Simulation summary

| Crystal | Theory | Remark | Result |
|---|---|---|---|
| amorphous Hf52Sr39Y9 oxynitride with 7% N | r²SCAN+rVV10 | a learned potential made the glass | harmonic phonon specific heat at 500 K 0.360 kJ/(kg K); harmonic phonon specific heat at 600 K 0.370 kJ/(kg K) |
| amorphous Ge33Te39Se28 | r²SCAN+rVV10 | a learned potential made the glass | harmonic phonon specific heat at 500 K 0.256 kJ/(kg K); harmonic phonon specific heat at 600 K 0.257 kJ/(kg K) |
| melt-quenched amorphous Si$_{0.58}$H$_{0.42}$ (mass density 1.776 g cm⁻³) | r²SCAN+rVV10 | a learned potential made the glass | harmonic phonon specific heat at 100 K 0.346 kJ/(kg K); harmonic phonon specific heat at 150 K 0.533 kJ/(kg K); harmonic phonon specific heat at 200 K 0.694 kJ/(kg K); harmonic phonon specific heat at 250 K 0.822 kJ/(kg K); harmonic phonon specific heat at 300 K 0.919 kJ/(kg K); harmonic phonon specific heat at 400 K 1.05 kJ/(kg K) |
| melt-quenched amorphous HfO$_{2}$-TiO$_{2}$ (28 mol% TiO$_{2}$, balance HfO$_{2}$) | r²SCAN+rVV10 | a learned potential made the glass | harmonic phonon specific heat at 500 K 0.382 kJ/(kg K); harmonic phonon specific heat at 600 K 0.395 kJ/(kg K) |
| a-Fe$_{71}$B$_{22}$C$_{7}$ | r²SCAN | a learned potential made the glass | harmonic phonon specific heat at 500 K 0.541 kJ/(kg K); harmonic phonon specific heat at 600 K 0.553 kJ/(kg K) |
| melt-quenched amorphous Se$_{54}$S$_{30}$Ge$_{16}$ | r²SCAN+rVV10 | a learned potential made the glass | harmonic phonon specific heat at 100 K 0.243 kJ/(kg K); harmonic phonon specific heat at 150 K 0.299 kJ/(kg K); harmonic phonon specific heat at 200 K 0.330 kJ/(kg K); harmonic phonon specific heat at 250 K 0.349 kJ/(kg K); harmonic phonon specific heat at 300 K 0.360 kJ/(kg K); harmonic phonon specific heat at 400 K 0.372 kJ/(kg K) |
| melt-quenched amorphous ZrO$_{2}$-Ta$_{2}$O$_{5}$-SiO$_{2}$-Nb$_{2}$O$_{5}$ (16.2 mol% Ta$_{2}$O$_{5}$, 12 mol% SiO$_{2}$ and 3.6 mol% Nb$_{2}$O$_{5}$, balance ZrO$_{2}$) | r²SCAN+rVV10 | a learned potential made the glass | harmonic phonon specific heat at 500 K 0.481 kJ/(kg K); harmonic phonon specific heat at 600 K 0.499 kJ/(kg K) |
| melt-quenched amorphous (SiO$_{2}$)$_{0.675}$(Na$_{2}$O)$_{0.325}$ | r²SCAN+rVV10 | a learned potential made the glass | harmonic phonon specific heat at 100 K 0.374 kJ/(kg K); harmonic phonon specific heat at 150 K 0.542 kJ/(kg K); harmonic phonon specific heat at 200 K 0.667 kJ/(kg K); harmonic phonon specific heat at 250 K 0.764 kJ/(kg K); harmonic phonon specific heat at 300 K 0.842 kJ/(kg K); harmonic phonon specific heat at 400 K 0.956 kJ/(kg K) |
| melt-quenched amorphous Ga$_{2}$O$_{3}$-ZnO-WO$_{3}$ (36.1 mol% Ga$_{2}$O$_{3}$ and 19 mol% WO$_{3}$, balance ZnO) | r²SCAN+rVV10 | a learned potential made the glass | harmonic phonon specific heat at 100 K 0.199 kJ/(kg K); harmonic phonon specific heat at 150 K 0.286 kJ/(kg K); harmonic phonon specific heat at 200 K 0.352 kJ/(kg K); harmonic phonon specific heat at 250 K 0.402 kJ/(kg K); harmonic phonon specific heat at 300 K 0.439 kJ/(kg K); harmonic phonon specific heat at 400 K 0.488 kJ/(kg K) |
| melt-quenched amorphous SiO$_{2}$-BaO (28 mol% BaO, balance SiO$_{2}$) | r²SCAN+rVV10 | a learned potential made the glass | harmonic phonon specific heat at 100 K 0.225 kJ/(kg K); harmonic phonon specific heat at 150 K 0.320 kJ/(kg K); harmonic phonon specific heat at 200 K 0.397 kJ/(kg K); harmonic phonon specific heat at 250 K 0.459 kJ/(kg K); harmonic phonon specific heat at 300 K 0.512 kJ/(kg K); harmonic phonon specific heat at 400 K 0.590 kJ/(kg K) |
| melt-quenched amorphous As$_{39}$Te$_{28}$Ge$_{18}$Se$_{15}$ | r²SCAN+rVV10 | a learned potential made the glass | harmonic phonon specific heat at 100 K 0.198 kJ/(kg K); harmonic phonon specific heat at 150 K 0.234 kJ/(kg K); harmonic phonon specific heat at 200 K 0.251 kJ/(kg K); harmonic phonon specific heat at 250 K 0.260 kJ/(kg K); harmonic phonon specific heat at 300 K 0.265 kJ/(kg K); harmonic phonon specific heat at 400 K 0.270 kJ/(kg K) |
| melt-quenched amorphous Ta$_{2}$O$_{5}$-La$_{2}$O$_{3}$-HfO$_{2}$ (30.5 mol% Ta$_{2}$O$_{5}$ and 25.8 mol% La$_{2}$O$_{3}$, balance HfO$_{2}$) | r²SCAN+rVV10 | a learned potential made the glass | harmonic phonon specific heat at 100 K 0.136 kJ/(kg K); harmonic phonon specific heat at 150 K 0.194 kJ/(kg K); harmonic phonon specific heat at 200 K 0.238 kJ/(kg K); harmonic phonon specific heat at 250 K 0.270 kJ/(kg K); harmonic phonon specific heat at 300 K 0.294 kJ/(kg K); harmonic phonon specific heat at 400 K 0.324 kJ/(kg K) |
| melt-quenched amorphous Al$_{2}$O$_{3}$-SiO$_{2}$-HfO$_{2}$-TiO$_{2}$ (27.5 mol% SiO$_{2}$, 24.8 mol% HfO$_{2}$ and 17 mol% TiO$_{2}$, balance Al$_{2}$O$_{3}$) | r²SCAN+rVV10 | a learned potential made the glass | harmonic phonon specific heat at 100 K 0.179 kJ/(kg K); harmonic phonon specific heat at 150 K 0.292 kJ/(kg K); harmonic phonon specific heat at 200 K 0.387 kJ/(kg K); harmonic phonon specific heat at 250 K 0.465 kJ/(kg K); harmonic phonon specific heat at 300 K 0.526 kJ/(kg K); harmonic phonon specific heat at 400 K 0.612 kJ/(kg K) |
| melt-quenched amorphous Si$_{0.7}$Ca$_{0.24}$B$_{0.06}$O$_{0.41}$N$_{0.88}$ | r²SCAN+rVV10 | a learned potential made the glass | harmonic phonon specific heat at 100 K 0.223 kJ/(kg K); harmonic phonon specific heat at 150 K 0.373 kJ/(kg K); harmonic phonon specific heat at 200 K 0.503 kJ/(kg K); harmonic phonon specific heat at 250 K 0.613 kJ/(kg K); harmonic phonon specific heat at 300 K 0.705 kJ/(kg K); harmonic phonon specific heat at 400 K 0.841 kJ/(kg K) |
| melt-quenched amorphous Ta$_{2}$O$_{5}$-GeO$_{2}$-TiO$_{2}$ (35.1 mol% GeO$_{2}$ and 29.7 mol% TiO$_{2}$, balance Ta$_{2}$O$_{5}$) | r²SCAN+rVV10 | a learned potential made the glass | harmonic phonon specific heat at 100 K 0.155 kJ/(kg K); harmonic phonon specific heat at 150 K 0.230 kJ/(kg K); harmonic phonon specific heat at 200 K 0.289 kJ/(kg K); harmonic phonon specific heat at 250 K 0.335 kJ/(kg K); harmonic phonon specific heat at 300 K 0.369 kJ/(kg K); harmonic phonon specific heat at 400 K 0.416 kJ/(kg K) |
| melt-quenched amorphous In$_{2}$O$_{3}$-MgO (31.9 mol% MgO, balance In$_{2}$O$_{3}$) | r²SCAN+rVV10 | a learned potential made the glass | harmonic phonon specific heat at 100 K 0.172 kJ/(kg K); harmonic phonon specific heat at 150 K 0.255 kJ/(kg K); harmonic phonon specific heat at 200 K 0.318 kJ/(kg K); harmonic phonon specific heat at 250 K 0.363 kJ/(kg K); harmonic phonon specific heat at 300 K 0.395 kJ/(kg K); harmonic phonon specific heat at 400 K 0.434 kJ/(kg K) |